compound & space group & functional & result \\
\hline
Sc$_2$PdGa$_2$ & No. 127 & SevenNet-l3i5 (machine-learned potential) & elastic modulus C$_{44}$ 43.51 GPa; ν$_H$ 0.365 \\
Li$_2$AgAsSeS$_3$ & No. 8 & DFT-PBEsol & photon energy at which the absorption coefficient reaches 10 μm⁻¹ 1.622 eV; refractive index at a wavelength of 589 nm 2.355; refractive index at a wavelength of 193 nm 2.368; extinction coefficient at 193 nm 1.847 \\